* tetragonal HfZrO4 (HZO) (I4_1/amd), (110) facet, 7.1 Å thick: HSE12s calculated smallest direct gap 5.096 eV
* monoclinic LiScI4 (C2/m): HSE06+D3 calculated smallest direct gap 2.642 eV